USr2K2O6 (C2/m)
functional: r²SCAN
hole mass (along b): 7.1 m_e
hole mass (at 5° from a): 8.6 m_e
hole mass (at 5° from the normal to the ab plane): 35 m_e

HoKS2 (R-3m)
functional: r2SCAN+rVV10
hole mass (in the ab plane): 0.60 m_e
hole mass (along c): 3.7 m_e